## huntite-type LaFe3B4O12, (0001) biaxial strain, ε_∥ = +1.5%, ε_⊥ = 0
r²SCAN results
remark: not the ground state
average nearest-neighbor distance ⟨d_NN⟩: 1.528 Å
minimum first-shell distance around B: 1.379 Å
distance from B to its farthest first-shell neighbor: 1.394 Å

## hexagonal LuFeO3 [P63cm, hexagonal], -2.4% axial strain along [0001] at fixed cross-section
GGA-PBE results
average nearest-neighbor distance ⟨d_NN⟩: 1.966 Å
minimum first-shell distance around Lu: 2.205 Å
distance from Lu to its farthest first-shell neighbor: 2.322 Å

## SrHfC3N6 [R3], +2.25% shear strain between [0001] and [1-100]
GGA-PBEsol results
average nearest-neighbor distance ⟨d_NN⟩: 1.434 Å
minimum first-shell distance around N: 1.225 Å
distance from N to its farthest first-shell neighbor: 1.233 Å

## La2ScTa [Pmm2, orthorhombic], constrained to the La2ScV lattice
DFT-LDA results
average nearest-neighbor distance ⟨d_NN⟩: 3.087 Å
mean distance between the tantalum site and the 12 closest atoms: 3.242 Å

## cubic cesium cadmium chloride, (001) biaxial strain, ε_∥ = +3%, ε_⊥ = 0
GGA-PBE results
average nearest-neighbor distance ⟨d_NN⟩: 2.926 Å
minimum first-shell distance around Cl: 2.662 Å
distance from Cl to its farthest first-shell neighbor: 2.742 Å

## In2AlSb3 [I-4m2], on the lattice of In2GaSb3
DFT-LDA results
average nearest-neighbor distance ⟨d_NN⟩: 2.709 Å
mean distance between the aluminum site and the 4 closest atoms: 2.657 Å

## CdZn5S6 [P3m1, trigonal], (0001) biaxial strain, ε_∥ = +3%, ε_⊥ = 0
GGA-PBE results
average nearest-neighbor distance ⟨d_NN⟩: 2.398 Å
minimum first-shell distance around Cd: 2.536 Å
distance from Cd to its farthest first-shell neighbor: 2.588 Å

## In2Ga2AlAs5 [Cm], +1.5% uniaxial strain along [001], other dimensions held
r²SCAN results
average nearest-neighbor distance ⟨d_NN⟩: 2.499 Å
minimum first-shell distance around In: 2.616 Å
distance from In to its farthest first-shell neighbor: 2.654 Å

## FeNiB2 [Amm2], +1% biaxial strain in the (001) plane, other dimensions held
GGA-PBEsol results
average nearest-neighbor distance ⟨d_NN⟩: 1.958 Å
minimum first-shell distance around Fe: 2.093 Å
distance from Fe to its farthest first-shell neighbor: 2.148 Å

## CuIn2Al3O8 [Cm, monoclinic], (001) biaxial strain, ε_∥ = +1.6%, ε_⊥ = 0
GGA-PBE results
average nearest-neighbor distance ⟨d_NN⟩: 1.920 Å
minimum first-shell distance around Al: 1.805 Å
distance from Al to its farthest first-shell neighbor: 2.018 Å

## Mg4CuSe5 [I4/mmm, tetragonal], (001) biaxial strain, ε_∥ = +1.5%, ε_⊥ = 0
GGA-PBEsol results
average nearest-neighbor distance ⟨d_NN⟩: 2.648 Å
minimum first-shell distance around Cu: 2.560 Å
distance from Cu to its farthest first-shell neighbor: 2.729 Å

## NbWO4 [P-6m2, hexagonal], (0001) biaxial strain, ε_∥ = +1.5%, ε_⊥ = 0
PBE+D3(BJ) results
average nearest-neighbor distance ⟨d_NN⟩: 2.073 Å
minimum first-shell distance around W: 2.077 Å
distance from W to its farthest first-shell neighbor: 2.077 Å